HSE06+D3 predicts that C6H9N3Te2 [P21] has a density of 2.502 g/cm^3, an average distance from each atom to its closest neighbor of 1.215 Å, an a of 7.145 Å, a b-axis length of 6.535 Å, a unit-cell edge length c of 10.76 Å and an interaxial angle β in the conventional cell of 92.41 degrees.